DFT results

At the r2SCAN+rVV10//rev-vdW-DF2 level, HCOOH on rhodium(111) with a Me-amd precoverage of 2.5 per nm² (1.57 nm² cell, Me-amd: N,N'-dimethylacetamidinate) (remark: the same calculation in rev-vdW-DF2 missed its lab check on clean surfaces; the slab's lower magnetic state isn't used) shows a surface binding energy of the adsorbate, E_b (negative if bound) of -0.99 eV.
According to r2SCAN+rVV10//rev-vdW-DF2, Co(tmeda)Cl2 adsorbed on Co/Si-terminated CoSi(100) precovered with 2.6 N(CH3)2 per nm² (1.56 nm² cell, tmeda: tetramethylethylenediamine) (remark: the same calculation in rev-vdW-DF2 missed its lab check on clean surfaces; the energy of spin polarization is rev-vdW-DF2's; an adsorbed state may be short-lived; the slab's lower magnetic state isn't used) has a surface binding energy of the adsorbate, E_b (negative if bound) of -1.71 eV and a shift in adsorption energy vs. the clean surface (positive if weaker) of 1.47 eV.
At the RPBE-D3//r2SCAN+rVV10 level, SiH₃ on clean monoclinic HfO₂(1̄11) (not dissociated, surface concentration 0.76E14 cm-2) (remark: not checked against measurements) shows an adsorption energy, negative when adsorption is favourable of -1.16 eV.
According to HSE06-D3//r2SCAN+rVV10, InMe3 adsorbed on fluorinated bixbyite Y2O3(111), with 9.3 F per nm² (not dissociated, surface concentration 0.52E14 cm-2) (remark: not checked against measurements; one of several forms of this termination) has an adsorption energy, negative when adsorption is favourable of -1.50 eV.
According to r2SCAN+rVV10//rev-vdW-DF2, O3 adsorbed on Ir(211) precovered with 1.6 (MeCp) per nm² (1.82 nm² cell) (remark: the same calculation in rev-vdW-DF2 missed its lab check on clean surfaces; includes a transfer of charge that depends on the cell, and is probably overstated; an adsorbed state may be short-lived; only a state on top of the layer, and a chemisorbed one may have been missed; it may split as it lands) has a surface binding energy of the adsorbate, E_b (negative if bound) of -0.96 eV.
According to HSE06-D3//r2SCAN+rVV10, GaEt3 adsorbed on fluorinated monoclinic ZrO2(-111), with 18.0 F per nm² (not dissociated, surface concentration 0.75E14 cm-2) (remark: not checked against measurements; the surface is metastable, as it has a lower form) has an adsorption energy, negative when adsorption is favourable of -0.84 eV.
According to ωB97M-V//r2SCAN+rVV10, CO2 adsorbed on a free monolayer of WS2 (coverage 0.72 per nm², intact) (remark: not checked against measurements) has an adsorption energy, negative when adsorption is favourable of -0.20 eV.
According to optB88-vdW//rev-vdW-DF2, AlI3 adsorbed on Al-terminated Al3Ti(110) precovered with 6.4 I per nm² (1.4 nm² cell) (remark: the same calculation in rev-vdW-DF2 missed its lab check on clean surfaces; the layer rearranges into a higher form than its reference, and a lower one may exist; an adsorbed state may be short-lived; it may split as it lands; the layer has a lower arrangement that the search missed) has a surface binding energy of the adsorbate, E_b (negative if bound) of 0.87 eV and a shift in adsorption energy vs. the clean surface (positive if weaker) of 3.25 eV.